Calculations on Li₂ZnCl₂Br₂ (Cmmm) with DFT (r2SCAN) yield a lowest ω_opt(Γ) (< 0 if imaginary) of 64.72 cm-1, a direction-averaged optical dielectric constant of 3.306 and a n_avg (long-wavelength limit, mean over directions) of 1.818.